Computed values

Ti3Pb (P63/mmc), (0001) surface, 7.1 Å film
functional: DFT (r2SCAN)
workfunction: 4.2 eV

3R-NbS2, sheet, thickness of 4 layers
functional: PBE+D3(BJ)
workfunction: 6.1 eV

monoclinic Al5Cu3Ru2 (C2/m), (110) surface, slab thickness = 4.0 Å
functional: DFT (r2SCAN)
workfunction: 4.5 eV

TaC, (001) film, ≈11 Å thick, Ta → V substitution at the outermost Ta sites
functional: DFT (PBE)
workfunction: 4.3 eV